DFT results

formula  symmetry  case  method  remark  result
AsPSb2Sr6  Pmm2  -  r²SCAN  -  energy of formation -1.28 eV per atom
Al6Ca4O13  I-43m  Y at the Ca position (Y_Ca), substituted fraction x = 1/8  PET-OMat-S (machine-learned potential)  -  substitution energy -0.27 eV
Si3Y  I4/mmm  As at the Si position (As_Si) (site 2 of 2), substituted fraction x = 1/24  PET-OMat-S (machine-learned potential)  -  substitution energy 0.03 eV
AlInN2  Pmn21  neutral vacant In site (Va_In) (site 1 of 2), pure-element reservoirs, 32-atom supercell  GGA-PBEsol  -  defect formation energy 6.12 eV
CsRhSe2  P-3m1  neutral vacant Cs site (Va_Cs), pure-element reservoirs, 36-atom supercell  DFT-LDA  doubtful: it includes the strain energy of another functional's geometry  defect formation energy 1.54 eV
Al5Co2Ni2Ru  Cm  Ag at the Co position (Ag_Co) (14-fold site), substituted fraction x = 1/6  vdW-DF2  -  density of states within about 0.4 eV of the Fermi level 0.450 states/eV per atom; spin polarisation near the Fermi level -5.61 %; net spin moment of the cell 3.735 μB; largest spin moment on one atom 0.683 μB
F8MgY2(001) slab  C2/m  film thickness 12.9 Å  HISS  -  electron affinity 0.90 eV
AgAu4Sn3Sr2  P-4m2  -  OFR2  -  density of states within about 0.4 eV of the Fermi level 0.387 states/eV per atom
VPO5  -  neutral V vacancy in a sheet, 28-atom cell, from the pure elements  r²SCAN  -  defect formation energy 13.41 eV
Co2LaO5Sr  P4/mmm  -  BEEF-vdW  -  net moment 0.39 μB per atom
BrCl2INb  Immm  -  GW (G0W0@r2SCAN)  -  calculated widest gap near the Fermi level 2.181 eV; calculated gap between filled and empty levels 2.181 eV
Sr2NF  -  (001) film, about 13 Å thick, with H for the outermost F  SG4  -  ionization potential 2.45 eV
Ni7Pd2Rh  C2  -  r2SCAN+rVV10  -  density of states within about 0.4 eV of the Fermi level 1.092 states/eV per atom; spin polarisation near the Fermi level -71.42 %; largest spin moment on one atom 0.910 μB
HfNbTe4  P-3m1  neutral Hf-on-Nb antisite, 24-atom cell, from the pure elements  vdW-DF3-opt2  -  defect formation energy -1.14 eV
Cu4MnSe3Te  Cm  -  PET-OMat-S (machine-learned potential)  -  energy of formation -0.19 eV per atom
Ag2CdS3SiTe(010) slab  Cm  film thickness 3.9 Å  PET-OMat-S (machine-learned potential)  -  surface energy 0.29 J/m²